Task: estimate the r2SCAN+rVV10 result for bismuth tin telluride (Bi2Sn3Te6) (R-3m).
Answer: average Bader volume of Bi 27.7 Å^3, average Bader volume of Sn 25.6 Å^3 and average Bader volume of Te 38.8 Å^3

Task: estimate the r2SCAN+rVV10 result for Rb2CdSiTe4 (I-42m).
Answer: V_zz(Si) -0.40 ×10²¹ V/m², asymmetry parameter of the electric field gradient at Si 0.00, V_zz(Te) 45.5 ×10²¹ V/m² and asymmetry parameter of the electric field gradient at Te 0.64

Q: What does r2SCAN+rVV10 give for bismuth indium tin selenide (BiIn4SnSe8) (R3m)?
A: The ΔE_f is -0.51 eV atom⁻¹.

Task: estimate the r2SCAN+U result for rubidium thallium neptunium fluoride (Rb2TlNpF8) (I-4m2).
Answer: abs(m_spin) on Np (SOC) 1.70 μ_B and net spin moment with SOC 1.88 μB per formula unit